{"compound": "an N dangling bond (backed by two Si and one Ga) with added F near the interface of Si3N4 on the polar faces of Al0.25Ga0.75N", "system": "1.4 Å into the amorphous Si3N4 from interface 1, the metal face, (0001), of Al0.25Ga0.75N against Si3N4", "method": "HISS", "remark": "one site in one model; a lower structure may be missing; the passivant doesn't stay bonded at the defect; the defect moves or rebonds away from this site; the same calculation in HSE06 missed its lab check", "Fermi level position above the Al0.25Ga0.75N VBM where the stable charge state changes between -1 and -2 [eV]": 3.31}
{"compound": "β-ZrF4 (100) facet", "system": "ligand transfer F* + AlCl(CH3)2 → Cl* + AlF(CH3)2, which hands Cl to a top Zr atom (originally bonded to 6 F), 1.54 nm^2 surface supercell", "method": "ωB97M-V//r²SCAN+rVV10", "remark": "not checked against measurements", "energy of the most stable bound state found, relative to the separated reactants [eV]": -1.97, "E(separated products) − E(most strongly bound state found) [eV]": 2.03}